Simulation summary

| Compound | Space group | System | experiment | Theory | Remark | Result |
|---|---|---|---|---|---|---|
| O<sub>6</sub>Sr<sub>2</sub>TiZr | Amm2 | - | - | DFT-PBE | doubtful | hole effective mass (harmonic mean over directions) 1.436 m_e |
| wurtzite CdTe | P63mc | +2% biaxial strain in the (0001) plane | unstrained CdTe (zincblende, F-43m): hole mass 0.66 m_e (77 K) | DFT-PBE | - | hole effective mass (harmonic mean over directions) 0.127 m_e; strain-induced change in total energy 5.215 meV atom⁻¹; average in-plane normal stress (+ tensile, − compressive) 1.257 GPa |
| ordered Sn<sub>0.2</sub>Si<sub>0.8</sub>C | I-4m2 | - | - | BLYP | doubtful | hole effective mass (harmonic mean over directions) 0.569 m_e |
| InN<sub>8</sub>Sc<sub>6</sub>Y | C2/m | - | - | DFT-PBE | - | hole effective mass (harmonic mean over directions) 0.392 m_e |
| CdGa<sub>2</sub>O<sub>6</sub>Zn<sub>2</sub> | R3m | on the lattice of CdZn2In2O6 | - | DFT-r2SCAN | - | hole effective mass (harmonic mean over directions) 0.797 m_e |
| Bi<sub>3</sub>GeS<sub>7</sub>Sb | P3m1 | - | - | optB88-vdW | - | hole effective mass (harmonic mean over directions) 0.431 m_e |
| Bi2FeAlO6 | No. 146 | under biaxial strain of +2.4% in the (11-20) plane, other dimensions fixed | - | DFT-PBE | doubtful | hole effective mass (harmonic mean over directions) 2.948 m_e |
| La3AgGeS7 | No. 173 | under biaxial strain of -1% in the (0001) plane | - | DFT-PBE | - | hole effective mass (harmonic mean over directions) 1.068 m_e; strain-induced change in total energy 1.469 meV atom⁻¹; average in-plane normal stress (+ tensile, − compressive) -0.934 GPa |
| ordered Hf<sub>0.25</sub>Ti<sub>0.75</sub>O<sub>2</sub> | Cm | - | - | DFT-PBE | doubtful | hole effective mass (harmonic mean over directions) 7.001 m_e |
| tetragonal strontium stannate | - | +1.5% uniaxial strain along [001] | - | DFT-PBEsol | doubtful | hole effective mass (harmonic mean over directions) 2.140 m_e |
| Ge<sub>2</sub>O<sub>8</sub>SiSn | P2/m | - | - | DFT-PBEsol | - | hole effective mass (harmonic mean over directions) 1.401 m_e |
| CdPb<sub>3</sub>Se<sub>4</sub> | C2/m | - | - | DFT-PBEsol | - | hole effective mass (harmonic mean over directions) 0.227 m_e |